Simulation summary

Task: estimate the PBEsol on rescaled r2SCAN geometries result for the bound vacancy–boron pair in cubic wolfram (space group Im-3m) (remark: not checked against measurements).
Answer: log₁₀(N_vac/N_host) for a trapped B fraction of 0.5 at T = 100 °C -41.1, log₁₀(N_vac/N_host) for a trapped B fraction of 0.5 at T = 400 °C -23.3 and log₁₀(N_vac/N_host) for a trapped B fraction of 0.5 at T = 800 °C -15.1

Task: estimate the r²SCAN result for the bound vacancy–boron pair in cubic molybdenum (space group Im-3m) (remark: not checked against measurements).
Answer: log₁₀(N_vac/N_host) for a trapped B fraction of 0.5 at T = 100 °C -38.2, log₁₀(N_vac/N_host) for a trapped B fraction of 0.5 at T = 400 °C -21.9 and log₁₀(N_vac/N_host) for a trapped B fraction of 0.5 at T = 800 °C -14.4

Q: What does RPBE on rescaled r2SCAN geometries give for boron trapped by the silicon vacancy in cubic trinickel silicide (space group Pm-3m) (remark: not checked against measurements)?
A: The log₁₀(N_vac/N_host) for a trapped B fraction of 0.5 at T = 100 °C is -27.5, the log₁₀(N_vac/N_host) for a trapped B fraction of 0.5 at T = 400 °C is -16.5 and the log₁₀(N_vac/N_host) for a trapped B fraction of 0.5 at T = 800 °C is -11.5.

Q: What does r²SCAN give for B trapped at a vacancy in Ti (space group P63/mmc) (remark: not checked against measurements)?
A: The log₁₀(N_vac/N_host) for a trapped B fraction of 0.5 at T = 100 °C is -16.0, the log₁₀(N_vac/N_host) for a trapped B fraction of 0.5 at T = 400 °C is -9.4 and the log₁₀(N_vac/N_host) for a trapped B fraction of 0.5 at T = 800 °C is -6.4.

Q: What does r2SCAN+rVV10 on rescaled r2SCAN geometries give for B trapped at a vacancy of Si in RuSi (space group Pm-3m) (remark: not checked against measurements)?
A: The log₁₀(N_vac/N_host) for a trapped B fraction of 0.5 at T = 100 °C is -22.1, the log₁₀(N_vac/N_host) for a trapped B fraction of 0.5 at T = 400 °C is -12.7 and the log₁₀(N_vac/N_host) for a trapped B fraction of 0.5 at T = 800 °C is -8.4.

Task: estimate the r2SCAN+rVV10 on rescaled r2SCAN geometries result for the bound vacancy–boron pair in cubic aluminium (space group Fm-3m) (remark: not checked against measurements).
Answer: log₁₀(N_vac/N_host) for a trapped B fraction of 0.5 at T = 100 °C -3.7, log₁₀(N_vac/N_host) for a trapped B fraction of 0.5 at T = 400 °C -2.5 and log₁₀(N_vac/N_host) for a trapped B fraction of 0.5 at T = 800 °C -2.0

Task: estimate the r2SCAN+rVV10 on rescaled r2SCAN geometries result for B trapped at a vacancy in Pt (space group Fm-3m) (remark: not checked against measurements; run without spin, though r2SCAN would give the crystal moments).
Answer: log₁₀(N_vac/N_host) for a trapped B fraction of 0.5 at T = 100 °C -4.2, log₁₀(N_vac/N_host) for a trapped B fraction of 0.5 at T = 400 °C -2.7 and log₁₀(N_vac/N_host) for a trapped B fraction of 0.5 at T = 800 °C -2.0

Q: What does r²SCAN give for B trapped at a vacancy of C in TaC (space group Fm-3m) (remark: not checked against measurements)?
A: The log₁₀(N_vac/N_host) for a trapped B fraction of 0.5 at T = 100 °C is -61.1, the log₁₀(N_vac/N_host) for a trapped B fraction of 0.5 at T = 400 °C is -33.6 and the log₁₀(N_vac/N_host) for a trapped B fraction of 0.5 at T = 800 °C is -20.9.